PBE run on rhombohedral BaCO3 [R3m] finished: a-axis lattice constant = 5.395 angstrom, c-axis lattice parameter = 9.443 angstrom, calculated density = 4.130 g/cm³, nearest-neighbor distance averaged over all atoms = 1.595 angstrom, minimum distance between any two atoms = 1.302 angstrom [experimental value: BaCO3 (γ (orthorhombic), Pnma): density 4.28 g/cm³]
PBEsol run on cubic intermetallic MgAl (001) [Fd-3m], 6.4 Å slab finished: nearest-neighbor distance averaged over all atoms = 2.873 angstrom, film thickness (nucleus to nucleus) = 4.425 angstrom, minimum distance between any two atoms = 2.785 angstrom
PBE run on triclinic Al5As4GaSb2 [P1], silicon-on-aluminum substitution (SiAl) (site 3 of 5), sublattice concentration 1/10 (remark: doubtful) finished: net magnetic moment of the simulation cell (spin only) = 0.049 Bohr magnetons, largest on-site spin moment = 0.012 Bohr magnetons
rev-vdW-DF2 run on trigonal ordered WS1.5Se0.5 [P3m1], arsenic-on-sulfur substitution (AsS) (site 2 of 3), sublattice concentration 1/12 finished: calculated width of the largest electronic gap close to EF = 0.504 eV, calculated E_LUMO − E_HOMO = 0.000 eV
PBE+D3(BJ) run on chalcopyrite AlCuS2, iodine-on-sulfur substitution (IS), sublattice concentration 1/16 finished: calculated width of the largest electronic gap close to EF = 0.991 eV, calculated E_LUMO − E_HOMO = 0.000 eV [experimental value: undoped AlCuS2 (chalcopyrite, I-42d): band gap 3.5 eV]
PET-OMat-S+D3(BJ) (machine-learned potential) run on rhombohedral CdPSbSn [R3m] finished: E_form = 0.02 eV per atom
r2SCAN run on orthorhombic titanium selenide TiSe [Pnma], neutral selenium self-interstitial (Se_i), Ti-rich case, periodic cell with 32 atoms (remark: doubtful: it includes the strain energy of another functional's geometry) finished: E_form = 6.49 eV
PBE run on trigonal lanthanum yttrium oxide LaYO3 [P3m1] finished: E_form = -3.44 eV per atom
PBEsol run on Ge4S3Se4Te, ultrathin sheet (remark: doubtful) finished: work function φ = 5.55 eV
PBEsol+D3 run on Mg3ZnS4 [R-3m], (11-20) surface, 9.1 Å film (remark: doubtful: it includes the strain energy of another functional's geometry) finished: γ_surf = 1.37 J/m^2
WC run on tetragonal tungsten boride W2B [I4/mcm], at a (001) biaxial strain of -2% finished: DOS within ~0.4 eV of EF = 0.544 states/eV per atom
r2SCAN run on B2 GaIr (110), 4.3 Å slab finished: calculated Eg = 0.00 eV